First-principles data

ordered AlP$_{0.75}$As$_{0.25}$ [No. 38], neutral V$_\text{P}$ defect (site 2 of 2), referenced to the elemental phases, 32 atoms per supercell, biaxial ε$_{∥}$ = -1.2% in (001); SCAN (remark: doubtful: it includes the strain energy of another functional's geometry); E$_{f}$ 4.4 eV
Pd$_{2}$LaSb$_{2}$ [No. 129], (1 0 0) facet, 9.3 Å slab; DFT-PBEsol; surface energy 0.9 J m⁻²
Si$_{3}$H, freestanding sheet; DFT-HSE06; computed band gap E$_{g}$ 1.8 eV
BAs [No. 194], freestanding sheet, 1-layer slab; HSEsol; valence band maximum below the vacuum level 5.3 eV
AlSb [F-43m], (110) surface, 8.8 Å film; DFT-r2SCAN; valence band maximum below the vacuum level 5.1 eV [experiment: ionisation energy 5.15 eV (single crystal, (110) face, photoelectric threshold)]
Sn$_{2}$ZrS$_{6}$ [No. 12], freestanding sheet, 2L; DFT (LDA); electron affinity (EA) 6.0 eV
In$_{2}$Cu$_{2}$AuNi [No. 156]; DFT-PBEsol; bulk modulus 137 GPa
CaFCl [No. 194], (11-20) facet, 7.9 Å slab; HSE06@PBE; valence band maximum below the vacuum level 8.2 eV